First-principles data

r²SCAN+rVV10 predicts that AlZn2AsSe2 (space group Imm2, no. 44) has a formation enthalpy of -0.75 eV/atom.

DFT (r2SCAN) predicts that Zr3Ni16Ru4P6 (space group R3m) has a formation enthalpy of -0.60 eV/atom.